Simulation summary

We ran PBEsol on HSE06 geometries on Cd_Si in diamond cubic Si (charge -1, spin 1/2, about Cs symmetry, nucleus: Si with 4 Si at 2.36 Å, 3.72 Å from the atom with the most spin, mean of 2 alike) (remark: sensitive to the k-mesh) and found that its Voronoi spin population of the atom is 0.032 electrons.